First-principles data

compound; space group; theory; density ρ [g/cm^3]; energy relative to the most stable decomposition products [meV/atom]; crystal binding energy relative to isolated atoms [eV per atom]
BeGe2P2; P-4; r2SCAN+rVV10; 3.91; 27; 4.07